InS in P42/m (element: In) was studied in PBEsol, harmonic, where its one-dimensional root mean square displacement of indium atoms at 298 K (PBEsol) equals 0.137 Å.